Simulation summary

hexagonal Laves phase ZrV2 was studied in HSE12s, where its density of states N(E) averaged over approximately EF ± 0.4 eV equals 1.399 states/eV per atom.
A (110) slab of Fr2Se [Fm-3m] (14.9 Å thick film) was studied in GAM, where its E_vac − E_VBM equals 2.9 eV.
Within r2SCAN meta-GGA, TlAsSe3 [P21] is found to have an average electron effective mass of 0.26 m_e.
Within HSE06 hybrid DFT, a neutral Sn interstitial in CaY2SnN [P4/mmm] (30-atom cell) is found to have a density of states N(E) averaged over approximately EF ± 0.4 eV of 0.270 states/eV per atom.
A nanosheet of WMo2Se3Te3 [Cm] (1 ML) was studied in PET-OMat-S+D3(BJ) (machine-learned potential), where its energy of cleavage equals 0.6 J m-2.
Within r2SCAN meta-GGA, Ga on the Mg site in MgAg2GeO4 [I-4] (substitution level 1/4) is found to have a substitution energy E_sub of 2.0 eV.
Within r2SCAN meta-GGA, N on the S site in ordered Hf2Se0.5S0.5 [P-6m2] (substitution level 1/4) is found to have a density of states N(E) averaged over approximately EF ± 0.4 eV of 0.340 states/eV per atom.
CoCu6 [R-3m] was studied in PBEsol+DMFT, where its calculated band gap equals 0.0 eV.